Computed values

compound	space group	case	functional	average volume per atom [Å^3/atom]
KCaGd2Y3O5Cl6	Cm	-	DFT (r2SCAN)	23
monoclinic Cd1 Co2 Nb1 P3	Pm	-	r2SCAN+rVV10	15
hexagonal Ba1 Ir3 La5	P-6m2	-	DFT (r2SCAN)	36
monoclinic Cs1 Fe3 O6 Sr1	P21	-	hybrid DFT (HSE06)	18
Sr5CaRu3H18	P3m1	-	DFT (r2SCAN)	12
monoclinic Au1 Cs1 K1 Pb3 Rb1 Sn1	Pc	-	r2SCAN+rVV10	39
tetragonal Ag2 Cr1 Si1	P4mm	ISPIN = 1	DFT (r2SCAN)	14
trigonal Ca1 Co4 Nd2 Sr1	P3m1	-	DFT (r2SCAN)	26